DFT results

## Ga₈BiAs₇ (#216)
r²SCAN+rVV10 results
interfacial adhesion work W_adh with Mg(0001) at the r²SCAN+rVV10 level: 0.98 J m⁻²
r2SCAN+rVV10 interfacial energy with Mg(0001): 0.61 J m⁻²
W_ad/W_coh with Mg(0001) (r²SCAN+rVV10): 0.689

## TiNi₄P₂ (#136)
r²SCAN+rVV10 results
interfacial adhesion work W_adh with Mg(0001) at the r²SCAN+rVV10 level: 2.52 J m⁻²
W_ad/W_coh with Mg(0001) (r²SCAN+rVV10): 1.781